Formula; Case; Method; Remark; Result
Ta at the coincidence-lattice interface between Rh(111) and Si-terminated 3C-SiC(111); one solute atom per 0.75 nm², matched at 4:3 surface cells, rotated by 30°, SiC strained by 0.7% and 0.7%; r²SCAN; "not checked against measurements; an idealized interface, with no sites tried inside the SiC; the conductor would break within itself first"; free-surface segregation energy in rhodium, solute on the Rh fracture surface, referenced to a bulk substitutional site (negative if bound) -0.42 eV
sigma-5 (210)[001] symmetric tilt grain boundary in fcc Rh with Ge impurity; one solute atom per 0.81 nm²; r²SCAN; "not checked against measurements; the host has moments that may be an artifact"; energy change on moving the solute from a substitutional site in bulk Rh to the free-surface site where cleavage leaves it -1.64 eV
Zr segregant at the Ti-terminated Rh(111)/TiN(111) coincidence interface; one solute atom per 1.00 nm², matched at 16:13 surface cells, rotated by 13.9°, TiN strained by -0.4% and -0.4%; r²SCAN; "not checked against measurements; an idealized interface, with no sites tried inside the TiN; the conductor would break within itself first"; free-surface segregation energy of a substitutional solute in bulk rhodium, segregated to the TiN fracture surface (negative if bound) 2.96 eV
Mn dopant at the coincidence-site-lattice interface between Rh(111) and two stacked graphene sheets; one solute atom per 0.81 nm², matched at 13:16 surface cells, rotated by 13.9°, graphene strained by -1.6% and -1.6%; r2SCAN+rVV10; "not checked against measurements; an idealized interface, with no sites tried inside the graphene; the host has moments that may be an artifact"; free-surface segregation energy from a substitutional site in bulk Rh (negative if bound) (solute on the graphene fracture surface) 3.94 eV
Nb at the Rh(111)/α-Al₂O₃(0001) coincidence interface with Al-terminated α-Al₂O₃; one solute atom per 0.75 nm², matched at 3:1 surface cells, rotated by 30°, Al2O3 strained by -2.2% and -2.2%; r²SCAN; "not checked against measurements; an idealized interface, with no sites tried inside the Al2O3; the cell's two interfaces act on each other across the thin layer; a lower structure may exist; the host has moments that may be an artifact"; free-surface segregation energy in rhodium, solute on the Rh fracture surface, referenced to a bulk substitutional site (negative if bound) -0.43 eV